Computed values

Q: What does LDA give for RuRh [R-3m, #166]?
A: The density of electronic states g(E) within roughly 0.2 eV on either side of the Fermi level is 0.994 states/eV per atom and the Fermi-surface average of vF is 6.274 10⁵ m/s.

Q: What does PBEsol give for L10 NiFe [P4/mmm, #123] (pressure: 5 GPa)?
A: The dilatation ΔV/V is -2.213 %.

Task: estimate the LDA result for bulk Janus 3R-MoSSe.
Answer: theoretical smallest direct gap 1.704 eV

Q: What does PBEsol give for BaNi2AsP [I4mm, #107]?
A: The density of electronic states g(E) within roughly 0.2 eV on either side of the Fermi level is 0.752 states/eV per atom.

Task: estimate the PBEsol result for MnPtNi6 [P4/mmm, #123].
Answer: total magnetic moment per atom 0.82 μ_B/atom

Task: estimate the TPSS result for GeSi2 [C2/m, #12] (uniaxial strain ε = +1.2% along [100]).
Answer: V/N 21.4 Å³/atom

Q: What does PBEsol give for Fe2Co3Ni3 [P4mm, #99]?
A: The lattice parameter a is 3.486 Å, the c is 6.951 Å, the density ρ is 9.133 g/cm³, the mean nearest-neighbor separation is 2.451 Å, the shortest Fe–X distance (X in the first shell) is 2.439 Å and the distance from Fe to its farthest first-shell neighbor is 2.483 Å.

Task: estimate the PET-MAD-S 1.6 (machine-learned potential) result for zinc silicon nitride [R3m, #160] (remark: without LO-TO splitting).
Answer: highest Γ-point phonon frequency 1014 cm⁻¹

Q: What does PBEsol give for a 2D sheet of NiSBr?
A: The mean nearest-neighbor separation is 2.274 Å, the vertical height h between the lowest and highest atoms is 5.316 Å, the lattice parameter a is 3.338 Å, the unit cell dimension b is 4.583 Å and the mean distance between the nickel site and the 6 closest atoms is 2.313 Å.

Q: What does PBEsol give for Cu5NiSn2 [Amm2, #38] (-3% equibiaxial strain in (010))?
A: The V/N is 13.4 Å³/atom.

Task: estimate the PBE result for Fe7Co [Im-3m, #229] (remark: doubtful: it includes the strain energy of another functional's geometry).
Answer: formation energy 0.00 eV atom⁻¹

Q: What does PBEsol give for Nb3Co3SnGeSi2 [Pm] (+2% uniaxial strain along [100])?
A: The density of electronic states g(E) within roughly 0.2 eV on either side of the Fermi level is 0.892 states/eV per atom, the total energy per atom referenced to zero strain is 1.897 meV atom⁻¹ and the uniaxial tensile stress (negative in compression) is 1.777 GPa.

Q: What does RPBE give for niobium phosphide [P6_3/mmc, #194] (starting prototype: wurtzite)?
A: The formation energy is -0.58 eV atom⁻¹.

Q: What does SevenNet-0 (machine-learned potential) give for TiCrAlC [P3m1, #156] (uniaxial strain ε = -1.5% along [0001])?
A: The total energy per atom referenced to zero strain is 1.590 meV atom⁻¹ and the uniaxial tensile stress (negative in compression) is -2.681 GPa.

Q: What does PBEsol give for SrNaInHg [P4/nmm, #129]?
A: The density of electronic states g(E) within roughly 0.2 eV on either side of the Fermi level is 0.596 states/eV per atom.

Q: What does PBE give for BaCaTi2O6 [P4/mmm, #123] (shear strain of +5.4% between the [110] and [001] directions)?
A: The total energy per atom referenced to zero strain is 9.055 meV atom⁻¹ and the shearing stress (τ) is 4.837 GPa.

Q: What does rSCAN give for a 2D sheet of copper(I) chloride?
A: The IP is 5.83 eV.

Task: estimate the BLYP result for MgZn2O3 [P6_3mc, #186].
Answer: formation energy -2.08 eV atom⁻¹

Task: estimate the PBE result for ordered PdGe0.5Si0.5 [P2_1/m, #11] (uniaxial strain ε = +1.5% along [010]).
Answer: density of electronic states g(E) within roughly 0.2 eV on either side of the Fermi level 0.276 states/eV per atom

Task: estimate the PBE0 result for ordered Si0.5Ge0.5 [I-4m2, #119].
Answer: theoretical bandgap 1.76 eV
Measurements on Si0.5Ge0.5 (alloy, amorphous) find an optical gap of 1.45 eV (film, hydrogenated a-Si,Ge:H, about 50 at.% Ge, glow discharge, Tauc plot).

Q: What does r²SCAN give for a 2D sheet of vanadium disulfide (-1.2% in-plane biaxial strain)?
A: The work function Φ is 5.48 eV.

Task: estimate the PET-OMAD-S+D3(BJ) (machine-learned potential) result for HfSnS2Se2 [Pm, #6] (+1.6% equibiaxial strain in (100)).
Answer: total energy per atom referenced to zero strain 4.641 meV atom⁻¹ and mean in-plane stress σ∥ (positive = tensile) 2.014 GPa

Q: What does r²SCAN give for monoclinic sodium hydroxide (+1% equibiaxial strain in (001))?
A: The me* is 0.51 m_0.

Task: estimate the PET-OMat-S (machine-learned potential) result for YSc2AlN4 [Pmm2, #25].
Answer: V/N 11.8 Å³/atom